{"formula": "ordered Ge₀.₂₅Si₀.₇₅", "sg": "Cmcm, no. 63", "case": "(110) surface plane, H-terminated 6.3 Å slab", "xc": "GLLB-SC", "computed band gap [eV]": 2.2}
{"formula": "AlInGaPSb2", "sg": "C2221", "xc": "PET-MAD-S 1.6 (machine-learned potential)", "longitudinal speed of sound in a polycrystal [km/s]": 4.400, "transverse speed of sound in a polycrystal [km/s]": 2.474, "elastic Debye temperature [K]": 270.7}
{"formula": "TaCo₂Ni", "sg": "R3̄m, no. 166", "xc": "DFT-PBEsol", "density of states within about 0.4 eV of the Fermi level [states/eV per atom]": 0.842, "spin polarisation near the Fermi level [%]": -4.84, "largest spin moment on one atom [μB]": 0.088}
{"formula": "Fe₂Si", "sg": "I4/mmm, no. 139", "case": "(001) surface plane, 17.6 Å slab", "xc": "WC", "net magnetic moment [μB/atom]": 0.9}
{"formula": "CdGeBr₆", "case": "2D form", "xc": "HSEsol", "ionization energy [eV]": 7.8}
{"formula": "InVC₂", "sg": "R3m, no. 160", "case": "(112̄0) surface plane, 8.5 Å slab", "xc": "revPBE", "computed smallest direct gap [eV]": 0.360}
{"formula": "γ-Li₂BeSiO₄", "case": "fluorine incorporated on the oxygen sublattice (F_{O}) (site 1 of 2), 6.25% F-doped", "xc": "DFT-PBEsol", "computed widest gap near the Fermi level [eV]": 2.983, "computed gap between filled and empty levels [eV]": 1.067}
{"formula": "CSi₇", "sg": "P4̄m2, no. 115", "case": "neutral missing carbon atom (v_{C}), cell size N_atoms = 32", "xc": "SCAN", "density of states within about 0.4 eV of the Fermi level [states/eV per atom]": 0.071}